Calculated properties

RuFeLi$_4$O$_6$ (space group C2, no. 5) was studied in r²SCAN+U, where its band-gap shift per unit pressure equals -13.0 meV/GPa, its calculated hydrostatic deformation potential of the gap (dE_g/dlnV) equals 1.39 eV, its calculated derivative of the smallest direct gap with respect to ln V equals 1.40 eV, its d ln M/d ln V equals 0.14 and its K equals 107 GPa.